Relaxed structures from a DFT study of Br at the Σ5 (310)[001] symmetric tilt grain boundary in fcc Cu

They can include metastable forms and reference structures, such as a clean host or a free molecule. Learned potentials proposed many of the starting structures, and made any amorphous part.

A periodic cell (BrCu159), relaxed in r2SCAN with the first 24 atoms held:
160
Lattice="7.1513 5.6536 0 -7.1513 5.6536 0 0 0 23.2678" pbc="T T T"
Cu 0.894 0.896 0
Cu -4.469 4.713 0
Cu -0.894 4.713 0
Cu 2.682 4.714 0
Cu -2.682 6.549 0
Cu 0.894 6.549 0
Cu 4.47 6.549 0
Cu -0.894 10.367 0
Cu -2.681 3.13 1.147
Cu 0.894 3.131 1.147
Cu -2.682 8.784 1.147
Cu 0.894 8.784 1.147
Cu -0.894 1.404 1.563
Cu -4.469 7.059 1.563
Cu -0.894 7.058 1.563
Cu 2.682 7.058 1.563
Cu -0.894 1.404 21.704
Cu -4.469 7.059 21.704
Cu -0.894 7.058 21.704
Cu 2.682 7.058 21.704
Cu -2.681 3.13 22.12
Cu 0.894 3.131 22.12
Cu -2.682 8.784 22.12
Cu 0.894 8.784 22.12
Cu -6.25 5.356 2.087
Cu -2.676 5.355 2.092
Cu 0.891 5.355 2.092
Cu 4.462 5.355 2.085
Cu -4.462 3.693 2.691
Cu -0.893 3.688 2.701
Cu 2.676 3.692 2.691
Cu -0.893 9.356 2.676
Cu 0.893 1.944 3.279
Cu -2.683 7.606 3.278
Cu 0.899 7.606 3.278
Cu 4.469 7.598 3.277
Cu -4.46 5.926 3.813
Cu -0.891 5.922 3.817
Cu 2.676 5.925 3.813
Cu 6.256 5.926 3.803
Cu -2.673 4.225 4.377
Cu 0.887 4.224 4.375
Cu 4.462 4.24 4.354
Cu 0.904 9.894 4.353
Cu 2.674 2.533 4.948
Cu -0.891 8.207 4.912
Cu -0.894 2.517 4.959
Cu 2.691 8.185 4.951
Cu 0.904 0.829 5.516
Cu -2.68 6.483 5.51
Cu 0.894 6.482 5.51
Cu 4.46 6.483 5.517
Cu -0.891 10.462 6.036
Cu -4.459 4.786 6.059
Cu -0.893 4.776 6.087
Cu 2.673 4.787 6.058
Cu -2.688 8.774 6.592
Cu 0.902 8.772 6.593
Cu -2.677 3.074 6.655
Cu 0.891 3.077 6.654
Cu -0.893 7.08 7.117
Cu -0.889 1.358 7.218
Cu -4.454 7.045 7.21
Cu 2.667 7.045 7.214
Cu -2.684 5.333 7.754
Cu 0.896 5.335 7.758
Cu -6.225 5.354 7.762
Cu 4.442 5.359 7.759
Cu -0.892 3.581 8.329
Cu -4.447 3.681 8.338
Cu 2.665 3.684 8.337
Cu -0.893 9.381 8.26
Cu -2.689 7.703 8.801
Cu 0.905 7.71 8.808
Cu 0.935 1.885 8.938
Cu 4.435 7.541 8.941
Cu -4.405 5.928 9.507
Cu 2.621 5.933 9.514
Cu 6.262 5.904 9.462
Br -0.867 6.136 9.897
Cu -2.716 4.067 10.094
Cu 0.938 4.054 10.106
Cu 4.437 4.341 10.056
Cu 0.926 9.983 10.062
Cu -0.893 2.4 10.504
Cu 2.809 2.474 10.515
Cu 2.57 8.134 10.52
Cu -0.909 8.454 10.514
Cu 0.98 0.961 11.638
Cu -4.433 4.76 11.646
Cu 2.658 4.759 11.649
Cu -0.894 4.585 11.733
Cu 4.388 6.616 11.65
Cu -0.893 10.567 11.659
Cu -2.759 6.6 12.018
Cu 0.985 6.607 12.029
Cu -0.89 2.445 12.814
Cu 2.655 2.554 12.824
Cu -0.889 8.23 12.828
Cu 2.72 8.21 12.829
Cu 4.477 4.261 13.21
Cu 0.896 9.912 13.205
Cu -2.686 4.24 13.274
Cu 0.906 4.239 13.267
Cu -4.491 5.946 13.781
Cu 2.71 5.947 13.782
Cu 6.263 5.929 13.823
Cu -0.891 5.96 13.783
Cu 0.896 1.953 14.396
Cu -2.683 7.627 14.386
Cu 0.903 7.629 14.39
Cu 4.479 7.606 14.396
Cu -4.471 3.699 14.975
Cu -0.89 3.691 14.953
Cu 2.691 3.698 14.972
Cu -0.89 9.35 14.98
Cu -6.252 5.363 15.503
Cu -2.679 5.377 15.506
Cu 0.899 5.377 15.504
Cu 4.471 5.362 15.504
Cu -0.889 1.414 16.072
Cu -4.469 7.061 16.064
Cu -0.891 7.066 16.068
Cu 2.688 7.062 16.064
Cu -2.677 3.115 16.64
Cu 0.897 3.116 16.64
Cu -2.68 8.758 16.644
Cu 0.897 8.76 16.647
Cu -4.469 4.81 17.211
Cu -0.89 4.809 17.197
Cu 2.685 4.809 17.209
Cu -0.891 10.465 17.209
Cu 0.897 0.844 17.754
Cu -2.681 6.495 17.755
Cu 0.897 6.495 17.755
Cu 4.474 6.498 17.753
Cu -0.892 2.547 18.323
Cu 2.681 2.542 18.32
Cu -0.892 8.199 18.324
Cu 2.686 8.198 18.32
Cu -2.679 4.243 18.9
Cu 0.894 4.243 18.9
Cu 4.472 4.243 18.898
Cu 0.895 9.896 18.9
Cu -4.469 5.934 19.458
Cu -0.893 5.933 19.454
Cu 2.683 5.934 19.456
Cu 6.259 5.936 19.457
Cu 0.894 1.956 19.989
Cu -2.681 7.61 19.989
Cu 0.895 7.611 19.987
Cu 4.471 7.609 19.99
Cu -4.469 3.701 20.577
Cu -0.894 3.701 20.578
Cu 2.682 3.699 20.575
Cu -0.893 9.355 20.579
Cu -6.256 5.359 21.177
Cu -2.681 5.359 21.179
Cu 0.896 5.36 21.177
Cu 4.471 5.358 21.176

A slab (BrCu160), relaxed in r2SCAN with the first 24 atoms held:
161
Lattice="7.1513 5.6536 0 -7.1513 5.6536 0 0 0 35.08" pbc="T T F"
Cu -0.896 1.426 16.55
Cu -4.472 7.081 16.55
Cu -0.896 7.08 16.55
Cu 2.679 7.08 16.55
Cu -2.684 3.153 16.962
Cu 0.891 3.153 16.962
Cu -2.684 8.807 16.962
Cu 0.891 8.807 16.962
Cu 0.891 0.918 18.105
Cu -4.472 4.739 18.09
Cu -0.896 4.739 18.09
Cu 2.679 4.74 18.09
Cu -2.684 6.572 18.105
Cu 0.891 6.572 18.105
Cu 4.467 6.572 18.105
Cu -0.896 10.393 18.09
Cu -2.684 3.146 19.253
Cu 0.891 3.147 19.253
Cu -2.684 8.8 19.253
Cu 0.891 8.8 19.253
Cu -0.896 1.416 19.671
Cu -4.472 7.071 19.671
Cu -0.896 7.07 19.671
Cu 2.679 7.07 19.671
Cu -4.466 4.874 6.496
Cu -0.891 4.875 6.496
Cu 2.685 4.875 6.496
Cu -0.89 10.527 6.495
Cu 0.898 0.874 6.999
Cu -2.678 6.528 6.999
Cu 0.898 6.528 6.999
Cu 4.474 6.528 7
Cu -0.89 2.561 7.476
Cu 2.685 2.562 7.476
Cu -0.89 8.215 7.476
Cu 2.686 8.215 7.476
Cu -2.678 4.228 8.011
Cu 0.897 4.228 8.011
Cu 4.473 4.227 8.011
Cu 0.898 9.881 8.011
Cu -4.467 5.982 8.634
Cu -0.891 5.982 8.635
Cu 2.685 5.982 8.635
Cu 6.261 5.982 8.634
Cu 0.896 2.028 9.192
Cu -2.679 7.682 9.192
Cu 0.897 7.682 9.192
Cu 4.472 7.682 9.192
Cu -4.468 3.71 9.75
Cu -0.892 3.711 9.749
Cu 2.684 3.711 9.749
Cu -0.892 9.364 9.75
Cu -6.256 5.393 10.311
Cu -2.68 5.393 10.311
Cu 0.896 5.393 10.311
Cu 4.472 5.393 10.311
Cu -0.892 1.437 10.883
Cu -4.468 7.091 10.883
Cu -0.892 7.09 10.883
Cu 2.684 7.09 10.883
Cu -2.68 3.133 11.454
Cu 0.895 3.133 11.453
Cu -2.681 8.787 11.454
Cu 0.895 8.787 11.453
Cu -4.468 4.828 12.017
Cu -0.893 4.828 12.017
Cu 2.683 4.828 12.017
Cu -0.893 10.481 12.017
Cu 0.895 0.863 12.578
Cu -2.681 6.516 12.577
Cu 0.895 6.516 12.578
Cu 4.471 6.517 12.577
Cu -0.894 2.563 13.144
Cu 2.682 2.562 13.144
Cu -0.894 8.216 13.144
Cu 2.682 8.216 13.144
Cu -2.683 4.262 13.719
Cu 0.893 4.261 13.718
Cu 4.468 4.261 13.718
Cu 0.893 9.915 13.718
Cu -4.471 5.955 14.284
Cu -0.896 5.955 14.284
Cu 2.68 5.955 14.284
Cu 6.255 5.955 14.284
Cu 0.892 1.978 14.824
Cu -2.684 7.631 14.824
Cu 0.892 7.631 14.824
Cu 4.467 7.631 14.824
Cu -4.472 3.717 15.403
Cu -0.896 3.718 15.403
Cu 2.679 3.718 15.403
Cu -0.896 9.371 15.402
Cu -6.259 5.379 16.005
Cu -2.684 5.379 16.006
Cu 0.892 5.379 16.005
Cu 4.468 5.379 16.006
Cu -6.26 5.373 20.201
Cu -2.682 5.373 20.199
Cu 0.891 5.374 20.203
Cu 4.464 5.373 20.199
Cu -4.472 3.713 20.801
Cu -0.897 3.712 20.804
Cu 2.68 3.713 20.803
Cu -0.896 9.367 20.801
Cu 0.893 1.97 21.391
Cu -2.684 7.624 21.393
Cu 0.893 7.621 21.397
Cu 4.469 7.624 21.394
Cu -4.47 5.945 21.93
Cu -0.894 5.946 21.937
Cu 2.681 5.946 21.936
Cu 6.257 5.945 21.93
Cu -2.682 4.257 22.487
Cu 0.894 4.258 22.486
Cu 4.47 4.257 22.487
Cu 0.894 9.909 22.488
Cu -0.893 2.562 23.068
Cu 2.681 2.563 23.069
Cu -0.893 8.214 23.064
Cu 2.682 8.213 23.064
Cu 0.894 0.861 23.634
Cu -2.684 6.516 23.639
Cu 4.471 6.515 23.639
Cu 0.893 6.509 23.657
Cu -4.471 4.821 24.195
Cu -0.894 4.823 24.199
Cu 2.681 4.824 24.198
Cu -0.894 10.475 24.195
Cu -2.679 3.129 24.76
Cu 0.893 3.139 24.755
Cu -2.685 8.784 24.759
Cu 0.894 8.774 24.761
Cu -0.894 1.445 25.328
Cu -4.47 7.099 25.328
Cu -0.905 7.1 25.335
Cu 2.693 7.1 25.336
Cu -6.257 5.404 25.885
Cu -2.683 5.411 25.885
Cu 0.894 5.4 25.922
Cu 4.471 5.411 25.885
Cu -4.467 3.704 26.437
Cu -0.893 9.357 26.438
Cu -0.882 3.707 26.466
Cu 2.673 3.707 26.466
Cu 0.896 1.972 27.01
Cu -2.726 7.624 27.089
Cu 0.896 7.604 27.073
Cu 4.519 7.624 27.09
Cu -4.478 5.939 27.585
Cu 6.269 5.939 27.586
Cu -0.924 5.967 27.585
Cu 2.715 5.967 27.586
Cu -2.68 4.259 28.069
Cu 4.473 4.258 28.069
Cu 0.895 4.35 28.138
Cu 0.896 9.898 28.07
Cu -0.904 8.259 28.578
Cu 2.696 8.259 28.577
Cu -0.879 2.588 28.665
Cu 2.671 2.586 28.663
Br 0.898 3.019 30.316

A slab (BrCu159), relaxed in r2SCAN with the first 24 atoms held:
160
Lattice="7.1513 5.6536 0 -7.1513 5.6536 0 0 0 35.08" pbc="T T F"
Cu -0.896 1.426 16.55
Cu -4.472 7.081 16.55
Cu -0.896 7.08 16.55
Cu 2.679 7.08 16.55
Cu -2.684 3.153 16.962
Cu 0.891 3.153 16.962
Cu -2.684 8.807 16.962
Cu 0.891 8.807 16.962
Cu 0.891 0.918 18.105
Cu -4.472 4.739 18.09
Cu -0.896 4.739 18.09
Cu 2.679 4.74 18.09
Cu -2.684 6.572 18.105
Cu 0.891 6.572 18.105
Cu 4.467 6.572 18.105
Cu -0.896 10.393 18.09
Cu -2.684 3.146 19.253
Cu 0.891 3.147 19.253
Cu -2.684 8.8 19.253
Cu 0.891 8.8 19.253
Cu -0.896 1.416 19.671
Cu -4.472 7.071 19.671
Cu -0.896 7.07 19.671
Cu 2.679 7.07 19.671
Cu -4.466 4.875 6.495
Cu -0.89 4.874 6.494
Cu 2.685 4.875 6.496
Cu -0.89 10.529 6.495
Cu 0.898 0.875 6.999
Cu -2.678 6.528 6.998
Cu 0.898 6.528 6.999
Cu 4.473 6.528 7
Cu -0.89 2.562 7.475
Cu 2.685 2.562 7.475
Cu -0.89 8.215 7.476
Cu 2.685 8.215 7.475
Cu -2.678 4.228 8.01
Cu 0.897 4.228 8.01
Cu 4.473 4.228 8.011
Cu 0.898 9.882 8.011
Cu -4.467 5.983 8.635
Cu -0.891 5.982 8.634
Cu 2.685 5.983 8.635
Cu 6.261 5.982 8.634
Cu 0.897 2.029 9.192
Cu -2.679 7.682 9.191
Cu 0.896 7.682 9.192
Cu 4.472 7.683 9.192
Cu -4.467 3.71 9.748
Cu -0.892 3.711 9.749
Cu 2.683 3.711 9.748
Cu -0.892 9.364 9.75
Cu -6.256 5.393 10.311
Cu -2.68 5.393 10.31
Cu 0.895 5.394 10.31
Cu 4.471 5.394 10.311
Cu -0.892 1.437 10.882
Cu -4.468 7.091 10.883
Cu -0.892 7.09 10.883
Cu 2.683 7.091 10.883
Cu -2.681 3.133 11.453
Cu 0.895 3.133 11.453
Cu -2.681 8.787 11.453
Cu 0.895 8.787 11.453
Cu -4.468 4.827 12.017
Cu -0.893 4.827 12.017
Cu 2.683 4.828 12.016
Cu -0.892 10.482 12.017
Cu 0.895 0.863 12.578
Cu -2.681 6.516 12.577
Cu 0.894 6.516 12.577
Cu 4.47 6.516 12.578
Cu -0.894 2.562 13.143
Cu 2.682 2.562 13.144
Cu -0.894 8.216 13.144
Cu 2.682 8.216 13.145
Cu -2.683 4.261 13.719
Cu 0.893 4.261 13.718
Cu 4.468 4.261 13.718
Cu 0.893 9.915 13.718
Cu -4.471 5.954 14.284
Cu -0.896 5.954 14.284
Cu 2.679 5.955 14.284
Cu 6.255 5.954 14.285
Cu 0.892 1.978 14.824
Cu -2.684 7.631 14.824
Cu 0.892 7.631 14.824
Cu 4.467 7.631 14.824
Cu -4.472 3.717 15.403
Cu -0.896 3.717 15.402
Cu 2.679 3.718 15.403
Cu -0.896 9.372 15.405
Cu -6.258 5.38 16.005
Cu -2.683 5.379 16.005
Cu 0.892 5.379 16.006
Cu 4.467 5.38 16.005
Cu -6.259 5.373 20.201
Cu -2.685 5.372 20.197
Cu 0.892 5.372 20.198
Cu 4.466 5.373 20.201
Cu -4.474 3.712 20.803
Cu -0.896 3.708 20.808
Cu 2.682 3.711 20.804
Cu -0.896 9.364 20.804
Cu 0.892 1.971 21.397
Cu -2.683 7.622 21.391
Cu 0.894 7.622 21.391
Cu 4.47 7.625 21.397
Cu -4.471 5.945 21.933
Cu -0.893 5.942 21.928
Cu 2.684 5.945 21.933
Cu 6.258 5.946 21.931
Cu -2.684 4.258 22.483
Cu 0.897 4.257 22.482
Cu 4.473 4.256 22.493
Cu 0.891 9.909 22.493
Cu -0.894 2.56 23.085
Cu 2.684 2.56 23.068
Cu -0.894 8.208 23.069
Cu 2.68 8.215 23.069
Cu 0.89 0.859 23.64
Cu -2.682 6.512 23.636
Cu 0.894 6.512 23.635
Cu 4.474 6.513 23.641
Cu -4.477 4.823 24.198
Cu -0.894 4.824 24.189
Cu 2.69 4.823 24.199
Cu -0.894 10.475 24.196
Cu -2.695 3.14 24.761
Cu 0.907 3.14 24.761
Cu -2.677 8.778 24.764
Cu 0.888 8.778 24.765
Cu -0.893 1.428 25.349
Cu -4.479 7.094 25.322
Cu -0.893 7.092 25.346
Cu 2.692 7.095 25.322
Cu -6.277 5.395 25.913
Cu -2.692 5.413 25.884
Cu 0.905 5.413 25.884
Cu 4.49 5.395 25.913
Cu -0.892 3.71 26.425
Cu -4.509 3.717 26.463
Cu 2.724 3.718 26.465
Cu -0.893 9.324 26.457
Cu 0.888 1.979 27.038
Cu 4.48 7.633 27.037
Cu -2.66 7.622 27.058
Cu 0.876 7.621 27.057
Cu -0.893 5.923 27.551
Cu -4.467 5.961 27.581
Cu 2.683 5.961 27.581
Cu 6.259 5.989 27.627
Cu 4.461 4.242 28.146
Cu -2.696 4.272 28.067
Cu 0.913 4.273 28.068
Cu 0.907 9.894 28.145
Cu 2.65 2.576 28.571
Cu -0.892 2.668 28.579
Cu 2.718 8.229 28.57
Br -0.89 10.278 29.797

A slab (BrCu160), relaxed in r2SCAN with the first 24 atoms held:
161
Lattice="7.1513 5.6536 0 -7.1513 5.6536 0 0 0 35.08" pbc="T T F"
Cu -0.896 1.426 16.55
Cu -4.472 7.081 16.55
Cu -0.896 7.08 16.55
Cu 2.679 7.08 16.55
Cu -2.684 3.153 16.962
Cu 0.891 3.153 16.962
Cu -2.684 8.807 16.962
Cu 0.891 8.807 16.962
Cu 0.891 0.918 18.105
Cu -4.472 4.739 18.09
Cu -0.896 4.739 18.09
Cu 2.679 4.74 18.09
Cu -2.684 6.572 18.105
Cu 0.891 6.572 18.105
Cu 4.467 6.572 18.105
Cu -0.896 10.393 18.09
Cu -2.684 3.146 19.253
Cu 0.891 3.147 19.253
Cu -2.684 8.8 19.253
Cu 0.891 8.8 19.253
Cu -0.896 1.416 19.671
Cu -4.472 7.071 19.671
Cu -0.896 7.07 19.671
Cu 2.679 7.07 19.671
Cu -4.466 4.873 6.495
Cu -0.89 4.874 6.496
Cu 2.685 4.873 6.497
Cu -0.89 10.528 6.496
Cu 0.898 0.873 6.999
Cu -2.678 6.527 6.999
Cu 0.898 6.527 7
Cu 4.473 6.527 7
Cu -0.89 2.561 7.476
Cu 2.685 2.56 7.476
Cu -0.89 8.214 7.476
Cu 2.686 8.214 7.477
Cu -2.678 4.227 8.011
Cu 0.897 4.227 8.011
Cu 4.474 4.227 8.011
Cu 0.898 9.88 8.011
Cu -4.466 5.981 8.634
Cu -0.891 5.981 8.635
Cu 2.685 5.981 8.635
Cu 6.261 5.981 8.635
Cu 0.896 2.027 9.192
Cu -2.679 7.681 9.192
Cu 0.896 7.681 9.192
Cu 4.472 7.681 9.192
Cu -4.468 3.71 9.75
Cu -0.892 3.71 9.75
Cu 2.684 3.709 9.749
Cu -0.892 9.363 9.749
Cu -6.255 5.392 10.311
Cu -2.68 5.392 10.311
Cu 0.895 5.393 10.311
Cu 4.472 5.392 10.312
Cu -0.892 1.436 10.884
Cu -4.468 7.09 10.883
Cu -0.892 7.09 10.883
Cu 2.684 7.09 10.883
Cu -2.68 3.132 11.454
Cu 0.895 3.133 11.453
Cu -2.681 8.786 11.453
Cu 0.895 8.786 11.454
Cu -4.468 4.827 12.018
Cu -0.893 4.827 12.017
Cu 2.683 4.827 12.016
Cu -0.892 10.48 12.017
Cu 0.895 0.862 12.578
Cu -2.681 6.516 12.577
Cu 0.894 6.516 12.578
Cu 4.471 6.516 12.578
Cu -0.893 2.562 13.145
Cu 2.682 2.562 13.144
Cu -0.894 8.215 13.145
Cu 2.682 8.215 13.144
Cu -2.682 4.261 13.718
Cu 0.893 4.261 13.718
Cu 4.469 4.261 13.718
Cu 0.893 9.914 13.718
Cu -4.471 5.954 14.285
Cu -0.896 5.954 14.284
Cu 2.68 5.954 14.284
Cu 6.256 5.954 14.285
Cu 0.892 1.977 14.824
Cu -2.684 7.63 14.824
Cu 0.892 7.631 14.824
Cu 4.467 7.631 14.824
Cu -4.472 3.717 15.403
Cu -0.896 3.718 15.404
Cu 2.68 3.718 15.404
Cu -0.897 9.371 15.403
Cu -6.259 5.379 16.005
Cu -2.684 5.379 16.006
Cu 0.893 5.379 16.005
Cu 4.467 5.38 16.005
Cu -6.26 5.372 20.198
Cu -2.685 5.372 20.198
Cu 0.89 5.374 20.202
Cu 4.468 5.374 20.201
Cu -4.472 3.71 20.805
Cu -0.896 3.712 20.803
Cu 2.68 3.713 20.802
Cu -0.897 9.366 20.802
Cu 0.893 1.968 21.392
Cu -2.683 7.622 21.393
Cu 0.894 7.625 21.396
Cu 4.466 7.624 21.396
Cu -4.47 5.943 21.93
Cu -0.894 5.945 21.934
Cu 2.682 5.948 21.932
Cu 6.257 5.946 21.933
Cu -2.682 4.257 22.487
Cu 0.895 4.255 22.487
Cu 4.468 4.255 22.488
Cu 0.894 9.911 22.488
Cu -0.895 2.56 23.064
Cu 2.682 2.558 23.068
Cu -0.892 8.214 23.064
Cu 2.682 8.214 23.081
Cu 0.893 0.859 23.639
Cu -2.682 6.513 23.638
Cu 0.896 6.51 23.641
Cu 4.467 6.51 23.641
Cu -4.47 4.822 24.196
Cu -0.887 4.821 24.196
Cu 2.681 4.821 24.193
Cu -0.902 10.474 24.196
Cu -2.673 3.129 24.764
Cu 0.894 3.124 24.757
Cu -2.683 8.778 24.757
Cu 0.884 8.783 24.762
Cu -0.897 1.439 25.326
Cu -4.469 7.089 25.332
Cu -0.89 7.093 25.326
Cu 2.682 7.089 25.343
Cu -6.266 5.403 25.882
Cu -2.673 5.404 25.881
Cu 0.908 5.399 25.91
Cu 4.456 5.399 25.91
Cu -4.468 3.72 26.435
Cu 2.683 3.694 26.441
Cu -0.863 3.713 26.458
Cu -0.921 9.366 26.457
Cu 0.901 1.957 27.059
Cu -2.685 7.61 27.058
Cu 0.9 7.625 27.053
Cu 4.468 7.625 27.053
Cu -4.469 5.942 27.594
Cu -0.889 5.953 27.588
Cu 2.683 5.984 27.616
Cu 6.256 5.952 27.589
Cu -2.663 4.266 28.073
Cu 0.875 4.268 28.142
Cu 4.492 4.266 28.14
Cu 0.88 9.919 28.073
Cu 2.685 2.511 28.631
Cu -0.911 2.578 28.579
Cu -0.875 8.232 28.578
Cu 2.684 8.306 28.58
Br 2.679 4.497 30.038

A slab (BrCu159), relaxed in r2SCAN with the first 24 atoms held:
160
Lattice="7.1513 5.6536 0 -7.1513 5.6536 0 0 0 35.08" pbc="T T F"
Cu -0.896 1.426 16.55
Cu -4.472 7.081 16.55
Cu -0.896 7.08 16.55
Cu 2.679 7.08 16.55
Cu -2.684 3.153 16.962
Cu 0.891 3.153 16.962
Cu -2.684 8.807 16.962
Cu 0.891 8.807 16.962
Cu 0.891 0.918 18.105
Cu -4.472 4.739 18.09
Cu -0.896 4.739 18.09
Cu 2.679 4.74 18.09
Cu -2.684 6.572 18.105
Cu 0.891 6.572 18.105
Cu 4.467 6.572 18.105
Cu -0.896 10.393 18.09
Cu -2.684 3.146 19.253
Cu 0.891 3.147 19.253
Cu -2.684 8.8 19.253
Cu 0.891 8.8 19.253
Cu -0.896 1.416 19.671
Cu -4.472 7.071 19.671
Cu -0.896 7.07 19.671
Cu 2.679 7.07 19.671
Br -0.889 6.779 5.056
Cu -0.889 4.78 6.446
Cu -4.485 4.846 6.497
Cu 2.704 4.846 6.498
Cu -0.89 10.579 6.497
Cu -2.704 6.538 6.939
Cu 0.925 6.536 6.94
Cu 0.916 0.884 7.005
Cu 4.455 6.537 7.006
Cu -0.891 2.558 7.487
Cu 2.689 2.57 7.495
Cu 2.683 8.223 7.495
Cu -0.89 8.254 7.462
Cu -2.674 4.226 8.019
Cu 0.893 4.226 8.02
Cu 4.478 4.241 8.025
Cu 0.893 9.895 8.025
Cu -4.438 5.982 8.619
Cu -0.891 5.963 8.636
Cu 2.657 5.981 8.62
Cu 6.261 5.99 8.641
Cu 0.905 2.019 9.203
Cu -2.665 7.669 9.174
Cu 0.883 7.669 9.174
Cu 4.464 7.673 9.203
Cu -0.891 9.357 9.736
Cu -4.471 3.709 9.756
Cu -0.892 3.704 9.75
Cu 2.688 3.708 9.756
Cu -6.246 5.396 10.31
Cu -2.68 5.39 10.316
Cu 0.895 5.391 10.316
Cu 4.462 5.396 10.311
Cu -0.892 1.436 10.883
Cu -4.46 7.089 10.883
Cu -0.892 7.089 10.886
Cu 2.676 7.089 10.883
Cu -2.677 8.784 11.449
Cu 0.892 8.784 11.449
Cu -2.682 3.133 11.451
Cu 0.897 3.133 11.452
Cu -4.47 4.828 12.02
Cu -0.893 4.826 12.015
Cu 2.686 4.828 12.02
Cu -0.893 10.481 12.001
Cu 0.895 0.864 12.579
Cu -2.679 6.516 12.578
Cu 0.893 6.516 12.578
Cu 4.47 6.518 12.578
Cu -0.894 2.561 13.144
Cu 2.683 2.563 13.142
Cu -0.893 8.22 13.144
Cu 2.682 8.217 13.142
Cu -2.682 4.259 13.718
Cu 0.893 4.26 13.718
Cu 4.472 4.262 13.715
Cu 0.891 9.916 13.715
Cu -4.471 5.954 14.283
Cu -0.895 5.955 14.283
Cu 2.68 5.955 14.284
Cu 6.256 5.952 14.281
Cu 0.892 1.977 14.826
Cu -2.684 7.632 14.822
Cu 0.892 7.632 14.822
Cu 4.468 7.63 14.827
Cu -4.472 3.718 15.403
Cu -0.896 3.717 15.403
Cu 2.68 3.718 15.403
Cu -0.896 9.371 15.405
Cu -6.258 5.379 16.005
Cu -2.683 5.379 16.005
Cu 0.892 5.379 16.005
Cu 4.468 5.379 16.005
Cu -6.261 5.373 20.201
Cu -2.687 5.373 20.199
Cu 0.894 5.373 20.199
Cu 4.467 5.373 20.199
Cu -4.473 3.713 20.802
Cu -0.897 3.714 20.799
Cu 2.68 3.712 20.804
Cu -0.896 9.364 20.807
Cu 0.892 1.971 21.394
Cu -2.683 7.624 21.392
Cu 0.893 7.623 21.392
Cu 4.468 7.624 21.393
Cu -4.471 5.946 21.933
Cu -0.894 5.945 21.928
Cu 2.683 5.945 21.934
Cu 6.258 5.944 21.933
Cu -2.684 4.259 22.487
Cu 0.895 4.258 22.487
Cu 4.471 4.256 22.491
Cu 0.893 9.909 22.491
Cu -0.894 2.565 23.062
Cu 2.683 2.561 23.068
Cu -0.894 8.211 23.072
Cu 2.68 8.215 23.068
Cu 0.892 0.86 23.638
Cu -2.68 6.516 23.637
Cu 0.891 6.516 23.636
Cu 4.47 6.514 23.638
Cu -4.472 4.825 24.199
Cu -0.895 4.828 24.193
Cu 2.683 4.825 24.199
Cu -0.895 10.47 24.201
Cu -2.684 3.133 24.759
Cu 0.895 3.134 24.76
Cu -2.676 8.782 24.768
Cu 0.886 8.782 24.768
Cu -0.894 1.444 25.319
Cu -4.471 7.097 25.331
Cu -0.894 7.106 25.348
Cu 2.682 7.098 25.331
Cu -6.265 5.407 25.891
Cu -2.683 5.421 25.892
Cu 0.895 5.421 25.892
Cu 4.477 5.408 25.891
Cu -4.469 3.714 26.441
Cu -0.893 3.703 26.433
Cu 2.683 3.715 26.441
Cu -0.893 9.332 26.509
Cu 0.89 1.956 27.055
Cu -2.65 7.635 27.075
Cu 0.865 7.635 27.075
Cu 4.477 7.61 27.056
Cu -0.893 5.932 27.558
Cu 6.259 5.94 27.589
Cu -4.447 5.961 27.6
Cu 2.661 5.962 27.601
Cu -2.671 4.257 28.073
Cu 0.887 4.257 28.073
Cu 4.452 4.278 28.057
Cu 0.914 9.931 28.058
Cu -0.892 2.596 28.576
Cu 2.667 2.607 28.563
Cu 2.699 8.261 28.564
